DFT results

When substitutional Ge on the Al or Ga site at the Al₀.₂₅Ga₀.₇₅N/GaN(0001) heterointerface (2.85×10¹⁴ cm⁻²) is calculated with HSE06, the ΔE_seg (GaN bulk → interface) is 0.04 eV, the ΔE_seg (Al₀.₂₅Ga₀.₇₅N bulk → interface) is -0.03 eV and the dopant energy in bulk Al₀.₂₅Ga₀.₇₅N relative to bulk GaN is 0.07 eV.

We ran HSE06 on Sn_Si at the C49-TiSi₂(131)/Si(111) interface (1.3×10¹⁴ cm⁻²) (remark: a nearly equal site gives another shift; an idealized interface; the same calculation in r2SCAN failed its lab check) and found that its segregation energy from bulk Si is -0.36 eV, its segregation energy E_seg referenced to C49-TiSi₂ bulk (negative = favors interface) is -1.10 eV, its energy change on moving the impurity from the interior of Si to the interior of C49-TiSi₂ is 0.74 eV and its Schottky barrier height change for electrons relative to the clean interface is -0.21 eV.

We ran HSE06 on NiGe(101)/Ge(111) contact with Si dopant atoms on interfacial Ge sites (1.79×10¹⁴ cm⁻²) (remark: an idealized interface; the same calculation in r2SCAN failed its lab check) and found that its segregation energy from bulk Ge is -0.25 eV, its ΔE_seg (NiGe bulk → interface) is 0.07 eV and its partition energy in NiGe relative to Ge is -0.31 eV.

When TiSi(111)/Si(001) contact with S dopant atoms on interfacial Si sites (0.56×10¹⁴ cm⁻²) is calculated with r²SCAN (remark: an idealized interface; this method failed its lab check), the segregation energy from bulk Si is -2.53 eV, the ΔE_seg (TiSi bulk → interface) is -1.14 eV and the Schottky barrier height change for electrons relative to the clean interface is -0.02 eV.

We ran r²SCAN on interfacial Pd_Ti in TiSi(101)/Si(001) (1.69×10¹⁴ cm⁻²) (remark: another sort of site lies lower; a lone dopant may differ; an idealized interface; this method failed its lab check) and found that its ΔE_seg (TiSi bulk → interface) is -0.05 eV and its Schottky barrier height change for electrons relative to the clean interface is 0.00 eV.

When Ni in place of W at the interface of WSi2(110) on Si(111) (1.95×10¹⁴ per cm²) is calculated with r²SCAN (remark: another sort of site lies lower; the contact is strongly strained; a lone dopant may differ; an idealized interface; this method failed its lab check), the ΔE_seg (WSi₂ bulk → interface) is -1.15 eV.

We ran r²SCAN on P in place of Ge or Si at the interface of Si0.5Ge0.5 on Si(111) (1.95×10¹⁴ per cm²) (remark: the alloy is an ordered stand-in) and found that its segregation energy from bulk Si is 0.00 eV, its ΔE_seg (Si₀.₅Ge₀.₅ bulk → interface) is -0.12 eV and its partition energy in Si₀.₅Ge₀.₅ relative to Si is 0.12 eV.

When substitutional O on the N site at the AlN/GaN(0001) interface (0.71×10¹⁴ cm⁻²) is calculated with r²SCAN, the ΔE_seg (GaN bulk → interface) is 0.26 eV and the ΔE_seg (AlN bulk → interface) is 0.02 eV.